We ran hybrid DFT (HSE06) on the (001) IrV$_3$O$_9$ surface (C2/c, No. 15) (top layer half a layer of IrO, then O, from the bulk band edges) and found that its electron affinity is 4.96 eV.

We ran hybrid DFT (HSE06) on zirconium substituting for neodymium (Zr$_{Nd}$) in matlockite-type neodymium oxychloride (remark: 4f levels left out) and found that its transition level above valence band (+1/0) is 4.45 eV, its transition level below conduction band (+1/0) is 1.61 eV, its transition level above valence band (0/-1) is 6.04 eV and its transition level below conduction band (0/-1) is 0.03 eV.

We ran r2SCAN with HSE06 band edges on magnesium substituting for lithium (Mg$_{Li}$) in Rb$_2$Li$_{14}$Pb$_3$O$_{14}$ (Immm, No. 71) (4g position, fractional coordinates 0, 0.34, 0, growth environment where the defect forms most readily) (remark: further charges may be stable) and found that its formation energy with Fermi level at valence band top (charge +1) is -1.18 eV.

When the (010) MgSe$_2$ surface (Pnnm, No. 58) (top layer Se, then Mg) is calculated with DFT (r2SCAN), the filled surface states above valence top is 0.16 eV and the tensile surface stress averaged over directions is 0.5 N/m.

When fluorine substituting for sulfur (F$_{S}$) in Ag$_2$B$_2$SeS$_3$ (C2, No. 5) (4c site at fractional coordinates (0.26, 0.22, 0.35), growth optimized for forming this defect) is calculated with r2SCAN with HSE06 band edges, the formation energy with Fermi level in mid gap is 1.21 eV.

When the (010) double perovskite Sr$_2$ScNbO$_6$ surface (P2$_1$/c, No. 14) (top layer 2 O, then Sr$_2$ScNbO$_2$) is calculated with DFT (r2SCAN), the outer atoms move out from slab middle (O) is -0.31 Å.

We ran hybrid DFT (HSE06) on aluminum substituting for hafnium adjacent to aluminum substituting for hafnium (Al$_{Hf}$–Al$_{Hf}$) in polar orthorhombic hafnium oxide (Pca2$_1$, No. 29) (remark: the host may rearrange around Al_Hf–Al_Hf(0); the host may rearrange around Al_Hf(+1)) and found that its binding energy (positive if they attract) (Fermi level at the host's own trapped hole's level) is 1.07 eV.

When the (10$\bar{1}$4) Sr$_2$YSbO$_6$ surface (R$\bar{3}$, No. 148) (top layer O, then O and Sr$_2$YSbO$_2$) is calculated with DFT (r2SCAN), the outer atoms move out from slab middle (O) is -0.34 Å.